Computed values

We ran DFT-PBEsol on a vacancy on O's site in rutile SnO2 (P42/mnm) (charge +2) (remark: a lower structure may have been missed; this charge state may not be the stable one) and found that its radial distance r from the vacancy site to each of the 3 nearest Sn atoms is 2.29 Å and its distance from the vacancy to the nearest O atom is 2.49 Å.